HSE06+D3(BJ) predicts that Po3TeSe8 in C2 has an energy of formation of -0.05 eV per atom. DFT-PBEsol gives TiNbRu6 in P4/mmm a density of states within about 0.2 eV of the Fermi level of 1.180 states/eV per atom, a shear modulus (Hill average) of 122.3 GPa, a Young's modulus (Hill average) of 321.0 GPa, an elastic constant C11 of 392.3 GPa, an elastic constant C12 of 230.8 GPa and an elastic constant C13 of 231.1 GPa. rev-vdW-DF2 predicts that In2S2Se in Immm has an energy of formation of -0.54 eV per atom. DFT (r2SCAN) predicts that δ-Al3Pd2 in P-3m1 (-1% biaxial strain in the (11-20) plane) has a lowest optical phonon at the zone centre (negative if imaginary) of 148.9 cm⁻¹. rVV10 gives Al3InTeSe3 in Cm an energy of formation of -0.56 eV per atom. PBEsol+DMFT gives Zn6Nb2Sc in P6/mmm a largest lasting moment of a d shell in the paramagnet of 0.196 μB, a largest instantaneous moment of a d shell of 1.809 μB and a mass enhancement of the quasiparticles of 1.106. HSE12 predicts that Ga3N2Sb in Cm has a calculated band gap of 0.00 eV. hybrid DFT (HSE06) predicts that Ca2SnGeTe4 in P2/m has an energy of formation of -0.93 eV per atom. PET-OMat-S+D3(BJ) (machine-learned potential) gives SnIn2ZnN4 in I-4 a lowest optical phonon at the zone centre (negative if imaginary) of 122.6 cm⁻¹. HSE06+D3(BJ) gives vanadium disulfide in P6_3/mmc (on the lattice of NbS2) a lowest optical phonon at the zone centre (negative if imaginary) of 30.82 cm⁻¹. GAM predicts that LuNaP2O6 in R3 (remark: doubtful: it includes the strain energy of another functional's geometry) has an energy of formation of -2.08 eV per atom. hybrid DFT (HSE06) predicts that Si4Ge3Sn in Cm has a volume of 23.5 Å³ per atom.